Simulation summary

Compound  Symmetry  Theory  Modulus of rigidity (G) [GPa]  Young's modulus [GPa]
InGd3O6  R-3, No. 148  r2SCAN meta-GGA  55  147
Sc2SeS  R-3m, No. 166  r2SCAN meta-GGA  51  130
IrRe  P-6m2, No. 187  r2SCAN meta-GGA  222  562
IrScGe  Pnma, No. 62  r2SCAN meta-GGA  78  202
RhFeLaGe2  I-4m2, No. 119  r2SCAN meta-GGA  42  113
Al3YN4  Cm, No. 8  r2SCAN meta-GGA  64  171
Pt2MnSe6  C2/m, No. 12  r2SCAN meta-GGA  16  40
Sn4AgRu  I4/mcm, No. 140  r2SCAN+rVV10  45  117
AuV2S4  Imm2  r2SCAN meta-GGA  30  76
Sr3Ge6O9N4  P3  r2SCAN meta-GGA  38  97
AlCaSiH  P3m1, No. 156  r2SCAN+rVV10  44  105
Th2Zn17-type Sm2Fe15Al2  R-3m  r2SCAN meta-GGA  63  161
La3SrTe4  Cmmm, No. 65  GGA-PBEsol  26  68
InZnAgTe3  C2221, No. 20  r2SCAN+rVV10  17  45
CrB-type AlHf  Cmcm, No. 63  r2SCAN meta-GGA  81  201
ZnGeP2O8  C2/m, No. 12  r2SCAN+rVV10  72  173
Mn5Ni3Li4O16  P2/m, No. 10  r2SCAN+U  62  162
Pt3Hf2  I4/mmm, No. 139  r2SCAN meta-GGA  69  186
SrBa4O5  I4/m, No. 87  r2SCAN meta-GGA  40  102
PtFe7  Im-3m, No. 229  r2SCAN meta-GGA  83  218
InTeCl  P21/c, No. 14  r2SCAN+rVV10  11  27
TiNb3C4  Cmmm  r2SCAN meta-GGA  212  515
AlTi2Si3  Amm2, No. 38  r2SCAN meta-GGA  108  256
vacancy-ordered double perovskite Cs2TeCl6  Fm-3m  r2SCAN meta-GGA  7  17
TaSbO5  C2/c  r2SCAN+rVV10  116  298
ZrHf  P-6m2, No. 187  r2SCAN meta-GGA  62  155
Y5AuTe4  I4/m  r2SCAN+rVV10  35  89
Sn3SrSe4  R-3m, No. 166  r2SCAN+rVV10  30  77
Ti2NbGe2  P4/mbm  r2SCAN meta-GGA  93  232
TiTl2O3  Pnma, No. 62  r2SCAN+U  15  37
Pd3MnGe2  Pnma, No. 62  r2SCAN meta-GGA  50  134
Al3ZnMg2  P63/mmc, No. 194  r2SCAN meta-GGA  29  77